{"formula": "monoclinic CaNi5Al7", "sg": "C2", "xc": "HSE", "D(E) averaged from about 0.4 eV below to about 0.4 eV above EF [states/eV per atom]": 0.328}
{"formula": "orthorhombic yttrium orthotantalate", "sg": "Pmn2_1", "case": "(100) face, film thickness 7.1 Å", "xc": "HSE", "computed electronic band gap [eV]": 4.82, "measured": "bulk YTaO4 (phase not stated): optical gap 5.0 eV (luminescence excitation spectrum)"}
{"formula": "monoclinic Sc3Te2S2", "sg": "C2/m", "case": "(010) face, film thickness 9.4 Å", "xc": "HSE", "computed electronic band gap [eV]": 0.00}
{"formula": "tetragonal CaCoF4", "sg": "I4_1/a", "case": "(001) face, film thickness 10.9 Å", "xc": "PBEsol+U", "max. atomic spin moment ms [μB]": 2.736}
{"formula": "tetragonal Y5SnS4", "sg": "I4/m", "case": "(001) face, film thickness 11.2 Å", "xc": "r²SCAN+D3(BJ)-ATM", "computed electronic band gap [eV]": 0.00}
{"formula": "Cs4PdPtNi2H12", "sg": "C2/m", "xc": "HSE", "D(E) averaged from about 0.4 eV below to about 0.4 eV above EF [states/eV per atom]": 0.116}
{"formula": "rhombohedral Pd5Ni", "sg": "R32", "case": "(10-10) face, film thickness 5.4 Å", "xc": "GAM", "D(E) averaged from about 0.2 eV below to about 0.2 eV above EF [states/eV per atom]": 1.826, "spin polarization near EF [%]": -76.75, "max. atomic spin moment ms [μB]": 1.058}
{"formula": "orthorhombic SnGe2Si3N8", "sg": "Imm2", "case": "substitutional C on the N site (next to 2 Ge and 2 Si), 1 of 16 replaced", "xc": "LDA", "remark": "doubtful: it includes the strain energy of another functional's geometry", "substitution energy [eV]": 3.89}